{"compound": "SrMgP2O7", "space_group": "P21/c", "method": "r²SCAN", "highest polar LO phonon frequency [cm^-1]": 1213}
{"compound": "K2Zn4Mn2Si4O15", "space_group": "Imm2", "method": "r2SCAN+U and HSE06", "highest polar LO phonon frequency [cm^-1]": 1097}
{"compound": "melilite-type Ba2FeGe2O7", "method": "r2SCAN+U and HSE06", "highest polar LO phonon frequency [cm^-1]": 845}
{"compound": "YIn(PO4)2", "space_group": "I-4m2", "method": "r²SCAN", "highest polar LO phonon frequency [cm^-1]": 1186}
{"compound": "LaCrS3", "space_group": "Pnma", "method": "r2SCAN and PBEsol+U", "highest polar LO phonon frequency [cm^-1]": 374}
{"compound": "Zn4B2S6O25", "space_group": "P-3", "method": "r²SCAN", "highest polar LO phonon frequency [cm^-1]": 1477}
{"compound": "NaAgZr2F11", "space_group": "P-1", "method": "r2SCAN and HSE06", "highest polar LO phonon frequency [cm^-1]": 667}
{"compound": "Cu3PSe2S2", "space_group": "Pmn21", "method": "r²SCAN", "highest polar LO phonon frequency [cm^-1]": 434}
{"compound": "Bi2FeAlO6", "space_group": "R3", "method": "r2SCAN+U and HSE06", "highest polar LO phonon frequency [cm^-1]": 707}
{"compound": "rubidium hexacyanocobaltate(III)", "space_group": "P21/c", "method": "r²SCAN", "highest polar LO phonon frequency [cm^-1]": 2176}
{"compound": "lithium metaborate", "space_group": "P21/c", "method": "r²SCAN", "highest polar LO phonon frequency [cm^-1]": 1604}
{"compound": "BaLuFe4O7", "space_group": "P21", "method": "r2SCAN+U and HSE06", "highest polar LO phonon frequency [cm^-1]": 650}